Simulation summary

At the r2SCAN level, PbCaF6 [R-3] shows an orientationally averaged electronic relative permittivity ε_r,∞ of 2.728, a directionally averaged long-wavelength refractive index of 1.652 and a birefringence (n_e − n_o) of 0.093.
According to PET-OMat-S (machine-learned potential), Mg3Cd3S2Se4 [P3m1] has an average volume per atom of 27 Å^3/atom.